Computed values

formula & space group & case & functional & result & observed \\
\hline
MgPbO₃ & R3c & - & MACE-MPA-0 (machine-learned potential) & G_VRH 64.32 GPa; VRH Young's modulus 164.2 GPa; C11 223.4 GPa; C12 93.50 GPa; C13 73.87 GPa; C33 181.3 GPa & - \\
TiCu & P3m1 & - & EAM (force field) & G_VRH 32.52 GPa; VRH Young's modulus 88.10 GPa; C11 137.9 GPa; C12 94.38 GPa; C13 64.95 GPa; C33 186.3 GPa & TiCu (amorphous): Young's modulus = 96.7 GPa (293 K) \\
CdHgSe2 & Cm & - & Stillinger-Weber (force field) & G_VRH 24.53 GPa; VRH Young's modulus 63.68 GPa; polycrystalline Poisson's ratio ν (Hill average) 0.298; polycrystalline longitudinal elastic wave velocity vl 3.490 km s⁻¹; polycrystalline shear wave velocity 1.871 km s⁻¹; elastic Debye temperature θD 205.1 K & - \\
rock-salt InN & Fm-3m & on the lattice of HfN & PBE & G_VRH 132.8 GPa; VRH Young's modulus 341.3 GPa; C11 442.4 GPa; C12 175.7 GPa; C44 132.5 GPa & - \\
MgSiAs₂ & P3m1 & - & PET-OMAD-S (machine-learned potential) & G_VRH 16.91 GPa; VRH Young's modulus 45.70 GPa; C11 65.05 GPa; C12 46.24 GPa; C13 33.07 GPa; C33 109.9 GPa & - \\
Cs2AuYI6 & P4/mmm & - & MACE-MPA-0 (machine-learned potential) & G_VRH 6.78 GPa; VRH Young's modulus 17.01 GPa; C11 38.00 GPa; C12 10.31 GPa; C13 3.02 GPa; C33 12.75 GPa & - \\
Ca2AsCl & P3m1 & - & PBEsol & G_VRH 10.50 GPa; VRH Young's modulus 28.71 GPa; C11 61.81 GPa; C12 21.42 GPa; C13 23.18 GPa & - \\
ZrSnS₄ & P-3m1 & lattice fixed to that of ZrSnSe₄ & PBE+D3(BJ) & G_VRH 15.94 GPa; VRH Young's modulus 36.17 GPa; C11 96.35 GPa; C12 15.96 GPa; C13 -0.59 GPa & - \\